DFT results

Crystal & Space group & System & Theory & Remark & Defect formation energy [eV] \\
\hline
MoCo₂Al intermetallic & No. 225 & neutral Co-on-Mo antisite defect (Co_Mo), pure-element reservoirs, 32-atom supercell & r²SCAN & doubtful: it includes the strain energy of another functional's geometry & -0.13 \\
BaAu₂Ga₂ intermetallic & No. 129 & neutral Ba vacancy (V_Ba), pure-element reservoirs, 40-atom supercell & r²SCAN & - & 3.37 \\
Ni₂LaGeN & No. 15 & neutral N vacancy (V_N), pure-element reservoirs, 30-atom supercell & r²SCAN+rVV10 & doubtful: it includes the strain energy of another functional's geometry & 1.55 \\
La2MnPt3As4 & P-4m2 & neutral Pt vacancy (4-fold site), 30-atom cell, from the pure elements & r²SCAN & not the ground state; doubtful: it includes the strain energy of another functional's geometry & 1.13 \\
ordered Mg₀.₇₅Hg₀.₂₅S & No. 65 & neutral Hg-on-S antisite defect (Hg_S) (next to 2 Hg and 4 Mg), pure-element reservoirs, 32-atom supercell & GGA-PBEsol & - & 2.89 \\
RhPtAl₂ intermetallic & No. 65 & neutral Pt vacancy (V_Pt), pure-element reservoirs, 32-atom supercell & GGA-PBEsol & - & 1.76 \\
Pt3Ag2 & P1 & neutral Ag vacancy (site 3 of 4), 30-atom cell, Pt-rich & HSE & doubtful: it includes the strain energy of another functional's geometry & 1.29 \\
LaLuAl₂O₆ (lanthanum lutetium aluminum oxide) & No. 44 & neutral Lu vacancy (V_Lu), pure-element reservoirs, 40-atom supercell & SevenNet-0 (machine-learned potential) & - & 11.35 \\